formula & space group & system & theory & result \\
\hline
K$_{2}$AgAs & P6$_{3}$/mmc & - & PBEsol & ΔH$_{f}$ -0.25 eV per atom \\
silica & P3$_{1}$21 & +3.6% biaxial strain in the (0001) plane & r2SCAN & E$_{strain}$ 8.599 meV/atom; ⟨σ$_{∥}$⟩ (tension positive) 2.805 GPa \\
Zr3P2S3 & P-62m & - & PBEsol & crystallographic density D$_{x}$ 4.670 g/cc; average distance from each atom to its closest neighbor 2.556 Å; cell length a 7.069 Å; unit cell dimension c 3.548 Å; mean distance d$_{avg}$ of the 7 nearest atoms from the Zr site 2.660 Å \\
KBiO$_{2}$ & R$\bar{3}$m & - & revPBE+D3(BJ) & hole effective mass (harmonic mean over directions) 2.281 m0 \\